Crystal & Space group & Method & Result \\
\hline
Nb3CS3 & P21/m, no. 11 & r²SCAN & stiffness coefficient c11 196 GPa; stiffness coefficient c12 76.9 GPa; stiffness coefficient c13 43.0 GPa; stiffness coefficient c22 241 GPa; stiffness coefficient c23 35.8 GPa; stiffness coefficient c33 205 GPa \\
Cu2Al2Se3S & C2, no. 5 & r²SCAN & stiffness coefficient c46 0.1 GPa \\
Zr4CuAg & P4/mmm & r²SCAN & stiffness coefficient c11 176 GPa; stiffness coefficient c12 58.9 GPa; stiffness coefficient c13 95.1 GPa; stiffness coefficient c33 144 GPa; stiffness coefficient c44 66.6 GPa; stiffness coefficient c66 30.9 GPa \\
Cu2AgSn & Fm-3m, no. 225 & r²SCAN & stiffness coefficient c11 118 GPa; stiffness coefficient c12 107 GPa; stiffness coefficient c44 59.3 GPa \\
Ag2B2Se3S & C2, no. 5 & r²SCAN & stiffness coefficient c11 93.7 GPa; stiffness coefficient c12 60.3 GPa; stiffness coefficient c13 63.1 GPa; stiffness coefficient c22 132 GPa; stiffness coefficient c23 73.7 GPa; stiffness coefficient c33 131 GPa \\
Ti2Nb3Zn2 & C2/m, no. 12 & r²SCAN & stiffness coefficient c11 195 GPa; stiffness coefficient c12 101 GPa; stiffness coefficient c13 105 GPa; stiffness coefficient c22 191 GPa; stiffness coefficient c23 104 GPa; stiffness coefficient c33 179 GPa \\
double perovskite La2CoRuO6 & - & r2SCAN+U & stiffness coefficient c11 247 GPa; stiffness coefficient c12 149 GPa; stiffness coefficient c13 126 GPa; stiffness coefficient c22 198 GPa; stiffness coefficient c23 123 GPa; stiffness coefficient c33 269 GPa \\
CaCoZn & Cm, no. 8 & r²SCAN & stiffness coefficient c11 107 GPa; stiffness coefficient c12 36.4 GPa; stiffness coefficient c13 22.7 GPa; stiffness coefficient c22 128 GPa; stiffness coefficient c23 53.8 GPa; stiffness coefficient c33 97.1 GPa \\